Simulation summary

Compound & Space group & Method & Result \\
\hline
O3RbTa & C2/m, no. 12 & r2SCAN & theoretical density 6.13 g/cm^3; formation energy with respect to competing phases 79 meV atom⁻¹; atomization energy per atom 6.22 eV/atom \\
Br6K2NiV & P21/c, no. 14 & r2SCAN+U & cell volume per atom 27.5 Å^3/atom \\
K2VCl6 & I4/mmm & r2SCAN+U+rVV10 & theoretical density 2.55 g/cm^3; formation energy with respect to competing phases -50 meV atom⁻¹ \\
Ba4BiO8Pb & P2/m, no. 10 & r2SCAN & formation energy per atom -2.15 eV/atom \\